First-principles data

According to DFT (PBEsol), a (001)-cut slab of Al2NiSc (roughly 13 Å in thickness, outermost Al sites occupied by Ga) has an average nearest-neighbor distance ⟨dNN⟩ of 2.471 angstrom, a thickness d from the bottommost to the topmost atom of 12.27 angstrom and a shortest interatomic distance between a substituted site and the remainder of the film of 2.430 angstrom.
At the DFT (r2SCAN) level, MoW2Ta (110) in #216 (9.0 Å thin film) shows an average nearest-neighbor distance ⟨dNN⟩ of 2.688 angstrom, a film thickness (nucleus to nucleus) of 6.753 angstrom and a minimum nearest-neighbour distance of 2.645 angstrom.